Computed values

PF adsorbed on Mo(110) / rev-vdW-DF2 (remark: some starts fell apart, so it may be short-lived) / d(P_ads–Mo_surf), shortest 2.36 Å / r(F–P) within the adsorbate 1.62 Å
PF3 adsorbed on Si-terminated tetragonal MoSi2(112) / rev-vdW-DF2 / d(P_ads–Mo_surf), shortest 2.38 Å / d(P_ads–Si_surf), shortest 2.75 Å / d$_{max}$(F-P) within the adsorbate 1.61 Å